First-principles data

Calculations on ScInN2 (R-3m, rhombohedral) (-2% biaxial strain in the (0001) plane) with PET-OMAD-S (machine-learned potential) yield a mean atomic volume of 11.5 Å3/atom.

With DFT (PBE), we obtain for MgFeO2 (R-3m, rhombohedral) a mean atomic volume of 9.7 Å3/atom.

Calculations on Pb3Si2C3 (P3m1, trigonal) with PET-OMat-S (machine-learned potential) yield a mean atomic volume of 19.3 Å3/atom.

With PET-OMat-S (machine-learned potential), we obtain for MnCoPd3Ni3 (P4mm, tetragonal) (-2% uniaxial strain along [001]) a mean atomic volume of 12.9 Å3/atom.